DFT results

crystal  space group  system  method  remark  average electron effective mass [m₀]
NaHSO4  P21/c  +3.6% shear strain between [100] and [010]  SCAN  -  0.54
O₆PbSrZr₂  I-42m  +3% biaxial strain in (001), no Poisson relaxation  PBEsol  doubtful  0.49
F₆HfLi₂  P-31m  -  PBE  doubtful  3.86
GeO₂  Fddd  -  PBEsol  -  0.40
InLaO₄Sr  I4mm  -  LDA  -  0.73
BiNbI8  C2/m  -  PBE+D3(BJ)  doubtful: the gap is so narrow that the bands may be inverted  0.49
BaCsI₃  Pnma  -1.5% uniaxial strain parallel to [001]  r2SCAN  -  0.99
SnGe2O6  C2  -  vdW-DF-cx  -  0.48